Calculated properties

SnPb₂GeSi₈ [Cm]; GGA-PBE; enthalpy of mixing ΔH_mix from the Cm end members Sn₃GeSi₈ and Pb₃GeSi₈ 2.789 meV per atom